DFT results

crystal; space group; theory; result; observed
CsRbSeO4; P3m1, No. 156; DFT (r2SCAN); "density 4.09 g/cm³; energy above competing phases 14 meV/atom; cohesive energy 3.73 eV/atom"; -
CsSbAsF7; P-1, No. 2; DFT (r2SCAN); "density 4.14 g/cm³; energy above competing phases 12 meV/atom; cohesive energy 3.78 eV/atom"; -
infinite-layer SrFeO2; P4/mmm; r²SCAN+rVV10; "density 5.37 g/cm³; energy above competing phases 72 meV/atom; cohesive energy 5.43 eV/atom"; -
Ca6Hg2Zn6F25; P-1, No. 2; DFT (r2SCAN); "density 4.22 g/cm³; cohesive energy 4.31 eV/atom"; -
CuSi2P2; I41/amd, No. 141; DFT (r2SCAN); "density 3.33 g/cm³; energy above competing phases 72 meV/atom; cohesive energy 4.16 eV/atom; states at Fermi level 0.29 per eV per atom"; -
lead(II) tellurite (PbTeO3); P21/c, No. 14; rev-vdW-DF2; "density 7.20 g/cm³; energy above competing phases 25 meV/atom"; PbTeO3 (plumbotellurite): density 7.16 g/cm³ (X-ray)
CsHgSiTe3; C2/m, No. 12; r²SCAN+rVV10; "density 5.57 g/cm³; energy above competing phases 16 meV/atom; cohesive energy 2.79 eV/atom"; -
AgHCO3; P-1, No. 2; r²SCAN+D4; "density 4.43 g/cm³; energy above competing phases -13 meV/atom"; -
CaTl2P2; P63/mmc, No. 194; DFT (r2SCAN); "density 6.47 g/cm³; energy above competing phases 115 meV/atom; cohesive energy 3.06 eV/atom; states at Fermi level 0.04 per eV per atom"; -
lithium zinc nitride (LiZnN); P4/nmm, No. 129; rev-vdW-DF2; density 4.64 g/cm³; LiZnN (antifluorite type, F-43m): density 4.61 g/cm³
BaOs2P2; I4/mmm, No. 139; DFT (r2SCAN); "density 9.55 g/cm³; energy above competing phases -131 meV/atom; cohesive energy 5.79 eV/atom; states at Fermi level 0.34 per eV per atom"; -
NaAlSe2; I-42d; DFT (r2SCAN); "density 3.30 g/cm³; energy above competing phases -61 meV/atom; cohesive energy 3.66 eV/atom"; -